Simulation summary

formula & system & theory & remark & result \\
\hline
amorphous In-Ga-Zn oxide (In:Ga:Zn = 3:2:1) & In atom (bonded to 6 O at 2.07 to 2.33 Å), defect-free, quenched sample 6 & DFT (r2SCAN) & such values missed their lab check, which had only other elements; a learned potential made the glass & ¹¹⁵In C_Q 176 MHz; η (EFG) 0.56 \\
bilayer of PtSSe (Se-Pt-S from the bottom) on PtSSe (S-Pt-Se from the bottom) in AbC CbA stacking & sites lettered from the bottom, anions in capitals & HSE06-D3(BJ) on r2SCAN+rVV10 geometries & not checked against measurements; sensitive to the layer spacing, which this method didn't relax & total energy relative to the AbC AcB stacking 177.38 meV per unit cell \\